Compound; Space group; Theory; Remark; Magnetic moment [μB per atom]
Sn5Ru8Ta3; No. 12; r2SCAN meta-GGA; the magnetic order is undecided; 0.00
Na8GaAl4HSi6BO26F; P1; r2SCAN meta-GGA; -; 0.00
VSc2O5; No. 1; r2SCAN+U; the magnetic order is undecided; 0.12
CaN6; No. 70; r2SCAN meta-GGA; -; 0.00
ZnCs2Te2; No. 72; r2SCAN+rVV10; -; 0.00
PbZn3S4; I-42m; r2SCAN+rVV10; -; 0.00
YNi2; P6/mmm; r2SCAN meta-GGA; -; 0.00
anti-CdI2-type Ti2O; P-3m1; r2SCAN meta-GGA; -; 0.00